Calculated properties

gurimite (Ba₃V₂O₈), Mg_V, 1 out of 4 by r2SCAN+rVV10 => total spin moment ms of the cell 3 Bohr magnetons, highest spin moment of any atom 0.811 Bohr magnetons
Hf₂ZrIrAu₂Al₃ (space group Amm2), neutral v_Au, supercell size: 36 atoms, reference: pure elements by HSE06 (remark: doubtful: it includes the strain energy of another functional's geometry) => defect formation energy 3.2 eV
ScAu₅ (space group C2/m), (010) face, 6.1 Å thick film by HSE06 => theoretical band-gap energy 0.0 eV
Cd5S3Te2 (space group R3m), (11-20) surface, 6.4 Å film by PET-MAD-S 1.6 (machine-learned potential) => surface energy per unit area 0.3 J/m^2